wurtzite GaN (P63mc), Cr on Ga's site, net spin 3 μB at charge 0 and 4 μB at charge -1 by DFT-r2SCAN (remark: one charge would lose its carrier to a band) -> configuration-coordinate difference ΔQ between the q = 0 and q = -1 equilibrium geometries 1.22 amu^½ Å, maximum atomic displacement between charge states 0 and -1 0.14 Å
individual Rh atom on the (111) surface of Cu by r2SCAN+rVV10 (remark: this method missed its lab check on barriers; functionals disagree on its spin) -> activation energy for adatom hopping along the easiest direction 0.033 eV
CH₃CO* + O* → CH₂CO* + OH* step on the (0001) surface of Ru by optB88-vdW//rev-vdW-DF2 (remark: the same calculation in rev-vdW-DF2 missed its lab check; the barrier may be too low, as DFT didn't follow the whole path) -> activation barrier with respect to the separately adsorbed reactants 1.45 eV
SiH₃SiH₂SiH₂ on the Ni/Si-terminated (111) facet of NiSi after preadsorption of 1.9 Cp rings per nm², simulation cell of 1.54 nm² in the surface plane by rev-vdW-DF2 -> shortest bond from adsorbate Si to surface Si 2.36 Å, Si-H bond length of the adsorbed species 1.50 Å, length of the longest Si-Si bond within the adsorbed species 2.36 Å